Calculated properties

[HSE06] alpha-quartz SiO2 (P3221), Cr on Si's site, net spin 2 μB at charge 0 and 3 μB at charge -1 (remark: such energies were too low in their lab check): Eem^vert (e⁻ capture, initial q = 0) = 1.51 eV, vertical optical transition energy for electron ionization at q = -1 = 4.73 eV, vertical emission energy for radiative hole capture at charge state -1 = 3.10 eV, vertical valence-band-to-defect transition energy, initial charge 0 = 6.31 eV
[HISS] β-Si₃N₄ (No. 176), C_Si–Hᵢ complex, net spin 1 μB at charge 0 and 0 μB at charge -1, in a metastable form at charge -1 (remark: one charge is never the lowest (negative U); it has rearranged away from the named sites; such values missed their lab check): Eem^vert (e⁻ capture, initial q = 0) = 0.70 eV, vertical optical transition energy for electron ionization at q = -1 = 3.49 eV, vertical emission energy for radiative hole capture at charge state -1 = 3.13 eV, vertical valence-band-to-defect transition energy, initial charge 0 = 5.92 eV
[r²SCAN] diamond cubic Si, Au_Si–In_Si complex, net spin 1 μB at charge +1 and 2 μB at charge 0 (remark: the spin is unsure; depends on the cell's size; such energies were too low in their lab check): Eem^vert (e⁻ capture, initial q = +1) = 0.63 eV, vertical optical transition energy for electron ionization at q = 0 = 0.68 eV, vertical emission energy for radiative hole capture at charge state 0 = 0.09 eV, vertical valence-band-to-defect transition energy, initial charge +1 = 0.15 eV
[r²SCAN] alpha-Al₂O₃ (No. 167), Cᵢ, net spin 0 μB at charge 0 and 1 μB at charge -1 (remark: a lower electronic state was found; such energies were too low in their lab check): Eem^vert (e⁻ capture, initial q = 0) = 1.44 eV, vertical optical transition energy for electron ionization at q = -1 = 4.82 eV, vertical emission energy for radiative hole capture at charge state -1 = 2.33 eV, vertical valence-band-to-defect transition energy, initial charge 0 = 5.71 eV
[r²SCAN] monoclinic HfO₂ (No. 14), Os_Hf, net spin 2 μB at charge 0 and 1 μB at charge -1 (remark: the host also self-traps holes; such energies were too low in their lab check): vertical emission energy for radiative hole capture at charge state -1 = 2.08 eV, vertical valence-band-to-defect transition energy, initial charge 0 = 3.64 eV
[HSE06] wurtzite GaN (No. 186), Zn_Ga, net spin 1 μB at charge 0 and 0 μB at charge -1 (remark: such energies were too low in their lab check): Eem^vert (e⁻ capture, initial q = 0) = 2.42 eV, vertical valence-band-to-defect transition energy, initial charge 0 = 0.79 eV
[DD-r²SCAN] 4H-SiC (No. 186), Taᵢ, net spin 0 μB at charge +1 and 1 μB at charge 0 (remark: a lower electronic state was found; such values missed their lab check): Eem^vert (e⁻ capture, initial q = +1) = 0.51 eV, vertical optical transition energy for electron ionization at q = 0 = 1.58 eV, vertical emission energy for radiative hole capture at charge state 0 = 1.92 eV, vertical valence-band-to-defect transition energy, initial charge +1 = 2.99 eV
[HISS] monoclinic ZrO₂, Rh_Zr, net spin 1 μB at charge 0 and 0 μB at charge -1 (remark: such values missed their lab check): Eem^vert (e⁻ capture, initial q = 0) = 3.11 eV, vertical optical transition energy for electron ionization at q = -1 = 4.85 eV
[HISS] B1 MgO, P_O, net spin 1 μB at charge +4 and 0 μB at charge +3 (remark: it has rearranged away from the named sites; one charge is never the lowest (negative U); an unsure charge correction; such values missed their lab check): Eem^vert (e⁻ capture, initial q = +4) = 4.60 eV, vertical optical transition energy for electron ionization at q = +3 = 7.29 eV, vertical emission energy for radiative hole capture at charge state +3 = 0.52 eV, vertical valence-band-to-defect transition energy, initial charge +4 = 3.21 eV